Computed values

ordered Hf0.5Ti0.5N in C2, (001) in-plane biaxial strain of -1.2%; GGA-PBEsol; average DOS within approximately ±0.4 eV of the Fermi level: 0.378 states/eV per atom; strain energy Es: 4.782 meV atom⁻¹; ⟨σ∥⟩ (tension positive): -6.179 GPa
magnesium oxide (MgO) in P63mc; SevenNet-l3i5 (machine-learned potential); B0: 115 GPa [experiment: MgO (phase not stated): bulk modulus = 163.9 GPa (single crystal, 173 K, from single-crystal elastic constants)]